Computed values

Formula  System  Method  Remark  Shortest bond from adsorbate Cl to surface Hf [Å]  Shortest bond from adsorbate Ge to surface O [Å]  Shortest hydrogen bond (O-H···Cl, from the surface's H to the acceptor) [Å]  Largest change in Ge-Cl bond length on adsorption [Å]
GeCl4 adsorbed on amorphous HfO2 with 6.7 OH per nm²  coverage 0.84 per nm², intact  r2SCAN+rVV10  one small patch, and a learned potential made the glass; at best metastable, as a reacted form is lower in r2SCAN+rVV10  2.71  1.92  2.21  0.260